formula; space group; functional; mean electron effective mass [electron masses]
NaNi2RuO6; R3, no. 146; r2SCAN+U; 4.40
KTl2MgF5; Immm, no. 71; r2SCAN; 0.71
BaSrTeS; R3m, no. 160; r2SCAN+rVV10; 0.41
Li3Sm2DyTe6; C2/m, no. 12; r2SCAN+rVV10; 0.39